DFT results

Li4YGe2 (P42/mnm) / r2SCAN / density 3.52 g/cm³ / energy above competing phases 39 meV/atom / cohesive energy 3.13 eV/atom / states at Fermi level 0.33 per eV per atom
Ge4 O9 Sr1 (P321, #150) / r2SCAN / density 4.87 g/cm³ / energy above competing phases -7 meV/atom / cohesive energy 5.14 eV/atom
yavapaiite-type BaGe(PO4)2 / r²SCAN+U / density 4.24 g/cm³ / energy above competing phases -39 meV/atom
Al1 O1 Y3 (Pm-3m, #221) / r2SCAN / density 4.89 g/cm³ / energy above competing phases 13 meV/atom / states at Fermi level 0.57 per eV per atom
6H-perovskite Ba3InRu2O9 / r2SCAN / density 6.85 g/cm³ / energy above competing phases -2 meV/atom / cohesive energy 5.27 eV/atom
Hf1 Te4 (P4/mcc, #124) / r²SCAN+rVV10 / density 7.32 g/cm³ / energy above competing phases 24 meV/atom / cohesive energy 3.91 eV/atom / states at Fermi level 0.19 per eV per atom
BaSiTeO6 (P312) / r2SCAN / density 5.14 g/cm³ / energy above competing phases 18 meV/atom / cohesive energy 5.18 eV/atom
Cd1 In5 Pm6 (Immm, #71) / r2SCAN / density 7.63 g/cm³ / energy above competing phases -2 meV/atom / states at Fermi level 0.56 per eV per atom
FeSi-type osmium monosilicide (P213, #198) / r2SCAN / density 13.46 g/cm³ / cohesive energy 6.77 eV/atom [lab value: density = 13.71 g/cm³ (FeSi type)]
O7 Si2 Sr1 Ti1 (Cmcm, #63) / r2SCAN / density 3.68 g/cm³ / energy above competing phases 13 meV/atom / cohesive energy 6.46 eV/atom
CaMgO2 (calcium magnesium dioxide) (R-3m, #166) / r2SCAN / density 3.48 g/cm³ / energy above competing phases 93 meV/atom / cohesive energy 5.37 eV/atom
Cu1 Fe1 Na2 O4 (P2/m, #10) / r²SCAN+U / density 4.40 g/cm³ / energy above competing phases 58 meV/atom / states at Fermi level 0.37 per eV per atom
Ta3Al2C (P4132) / r2SCAN / density 11.51 g/cm³ / energy above competing phases -3 meV/atom / cohesive energy 6.94 eV/atom / states at Fermi level 0.28 per eV per atom
Au1 La5 Te4 (I4/m, #87) / r²SCAN+rVV10 / density 7.04 g/cm³ / energy above competing phases 8 meV/atom / cohesive energy 5.14 eV/atom / states at Fermi level 0.41 per eV per atom
BaP8 (P-1) / r2SCAN / density 3.15 g/cm³ / energy above competing phases 3 meV/atom / cohesive energy 3.64 eV/atom
B20 chromium monosilicide / r2SCAN / density 5.39 g/cm³ / energy above competing phases 69 meV/atom / cohesive energy 4.24 eV/atom / states at Fermi level 0.39 per eV per atom [lab value: density = 5.43 g/cm³ (pycnometry)]
Bi1 O4 Re1 (Cmcm, #63) / r2SCAN / density 9.57 g/cm³ / energy above competing phases 3 meV/atom / cohesive energy 5.11 eV/atom / states at Fermi level 0.17 per eV per atom
Cu2 Ge1 S2 Se1 (Imm2, #44) / r2SCAN / density 4.91 g/cm³ / energy above competing phases 2 meV/atom / cohesive energy 3.73 eV/atom
Ho3Rh2In4 (P-6) / r²SCAN+rVV10 / density 9.85 g/cm³ / energy above competing phases -22 meV/atom / states at Fermi level 0.57 per eV per atom
Bi3 N1 Sr5 (P63/mcm, #193) / r²SCAN+rVV10 / density 6.22 g/cm³ / energy above competing phases 64 meV/atom / cohesive energy 3.48 eV/atom / states at Fermi level 0.36 per eV per atom
B1 Cu1 Hg2 Se4 (I-4, #82) / r²SCAN+rVV10 / density 7.44 g/cm³ / energy above competing phases 38 meV/atom / cohesive energy 3.04 eV/atom
Ag3 As1 Se4 (P21, #4), NM calculation / r²SCAN+rVV10 / density 6.18 g/cm³ / cohesive energy 3.01 eV/atom
Ge3 O8 Si1 (P3221, #154) / r2SCAN / density 3.88 g/cm³ / energy above competing phases 51 meV/atom / cohesive energy 5.32 eV/atom
RbInTe2 (I4/mcm) / r2SCAN / density 5.06 g/cm³ / energy above competing phases -65 meV/atom / cohesive energy 2.83 eV/atom
D03 TaW3 / r2SCAN / density 18.65 g/cm³ / energy above competing phases 6 meV/atom / cohesive energy 8.06 eV/atom / states at Fermi level 0.40 per eV per atom
Cs2Li2TiO4 (P-1) / r2SCAN / density 4.24 g/cm³ / energy above competing phases -14 meV/atom / cohesive energy 4.71 eV/atom
Mo1 Si1 Zr1 (Pnma, #62) / r2SCAN / density 7.07 g/cm³ / energy above competing phases -61 meV/atom / cohesive energy 6.09 eV/atom / states at Fermi level 0.42 per eV per atom
Cu2 S2 Se2 Si1 Zn1 (P1, #1) / r2SCAN / density 4.72 g/cm³ / energy above competing phases 5 meV/atom / cohesive energy 3.69 eV/atom
Br5 Co1 Cs3 (I4/mcm, #140) / r²SCAN+U / density 3.98 g/cm³ / energy above competing phases -5 meV/atom
As1 Se3 Sn1 (R3m, #160) / r²SCAN+rVV10 / density 5.86 g/cm³ / energy above competing phases 81 meV/atom / cohesive energy 3.16 eV/atom / states at Fermi level 0.50 per eV per atom
Ga1 Ge1 S3 (P-31m, #162) / r²SCAN+rVV10 / density 3.84 g/cm³ / energy above competing phases 100 meV/atom / cohesive energy 3.75 eV/atom
Bi1 Si2 Zr5 (I4/mcm, #140) / r2SCAN / density 7.24 g/cm³ / energy above competing phases -12 meV/atom / cohesive energy 5.78 eV/atom / states at Fermi level 0.76 per eV per atom